Within rev-vdW-DF2, O loss from adsorbed HCOOH to give CHOH* and O* on Ru(0001) after preadsorption of 1.3 C5H5 per nm² (surface cell area 1.59 nm²) (remark: this method missed its lab check on clean surfaces' barriers; the clean surface's cell may differ in width) is found to have an energy of the transition state less that on the clean surface, both relative to the gas of 0.22 eV. hexagonal La2O3(0001), initially bare, with 5.8 O per nm² each replaced by 2 Br (1.20 nm² surface cell) was studied in r2SCAN+rVV10 (remark: a rebuilt layer, which a real surface needn't reach), where its mean Bader charge before the modification (lifted surface La bonded to 4 Br of the added atoms) equals 2.09 e, its mean Bader charge after the modification (lifted surface La bonded to 4 Br of the added atoms) equals 2.05 e, its mean length of the intact back bonds to O before the modification (lifted surface La bonded to 4 Br of the added atoms) equals 2.561 Å and its mean length of the intact back bonds to O after the modification (lifted surface La bonded to 4 Br of the added atoms) equals 2.294 Å. tetragonal barium titanate (BaTiO3) in P4mm, tetragonal (tetragonal perovskite, (010)[101] shear, other stresses relaxed) was studied in RPBE (remark: in r2SCAN the structure is unstable, or nearly so, even before it's strained; the structure may change to another form before the highest stress), where its true shear stress (at 1.92% shear strain) equals 0.42 GPa, its true shear stress (at 2.4% shear strain) equals 0.76 GPa, its true shear stress (at 3.5% shear strain) equals 1.49 GPa, its true shear stress (at 5.2% shear strain) equals 2.53 GPa, its true shear stress (at 7% shear strain) equals 3.35 GPa and its true shear stress (at 8.8% shear strain) equals 3.81 GPa. Within r²SCAN, tetragonal niobium trialuminide (NbAl3) in I4/mmm, tetragonal (D0₂₂, (001)[110] shear, other stress components relaxed) is found to have a distance between the Nb-Al neighbours that the load stretches most (at 17.5% shear strain) of 3.118 Å. Ca/W co-substituted Pca2₁ HfO2 (Ca on 3.12% of cation sites, W on 3.12% of cation sites) (zero stress, single Hf30CaWO64 SQS, homogeneous polarization switching via the tetragonal phase) was studied in HSE06 on r2SCAN+rVV10 geometries (remark: not checked against measurements; probably an upper bound), where its switching barrier equals 59.9 meV per formula unit. Within rev-vdW-DF2, SiHBr2 adsorbed on Mo/Si-terminated tetragonal MoSi2(110) (remark: some starts fell apart, so it may be short-lived) is found to have a shortest bond from adsorbate Br to surface Mo of 2.76 Å, a shortest bond from adsorbate Si to surface Mo of 2.48 Å, a shortest bond from adsorbate Si to surface Si of 2.76 Å, a longest Br-Si bond length within the adsorbate of 2.56 Å and a Si-H bond length within the adsorbate of 1.51 Å. A Zn atom (neighbours O at 1.88, 2.00 and 2.08 Å; H at 1.62 Å; nearest metal In at 2.82 Å; 1.62 Å from the defect) at interstitial H (charge -1; as H on metal; nearest metals Zn at 1.6 Å, In at 1.9 Å, Zn at 2.4 Å, Zn at 2.5 Å and Ga at 2.9 Å) in a-InGaZnO (In:Ga:Zn = 2:1:3) was studied in HSE06 on r2SCAN geometries (remark: such values missed their lab check; a learned potential made the glass; usually not the lowest form at this charge), where its quadrupole coupling C_Q of ⁶⁷Zn equals -29.0 MHz and its field-gradient asymmetry η equals 0.20. Within r²SCAN, an O atom (neighbours Ga at 1.85 Å (which has 4 O), Ga at 1.87 Å (4 O), Ga at 1.91 Å (5 O); 2.41 Å from the defect) at an O vacancy (charge +2; the missing O was bonded to 1 In and 3 Ga; nearest metals Ga at 2.1 Å, Ga at 2.2 Å, Ga at 2.3 Å, In at 2.5 Å and Ga at 3.1 Å) in a-InGaZnO (In:Ga:Zn = 1:4:1) (remark: such values missed their lab check; a learned potential made the glass; includes a lasting rearrangement of the glass) is found to have a quadrupole coupling C_Q of ¹⁷O of 5.70 MHz and a field-gradient asymmetry η of 0.20.